Calculated properties

wurtzite zinc monoxide, Zn vacancy complexed with substitutional In on the Zn site, charge 0, spin 1/2, about C1 symmetry, nucleus: O with 3 Zn at 2.00 to 2.01 Å, with the most spin / DD-PBE0 on HSE06 geometries / isotropic hyperfine parameter a for ¹⁷O: -52.8 MHz / ¹⁷O axial hyperfine parameter b with A∥ = a + 2b: -125 MHz / oxygen-17 quadrupole coupling constant (QCC): -12.9 MHz / net spin within the atom's Voronoi cell: 0.848 electrons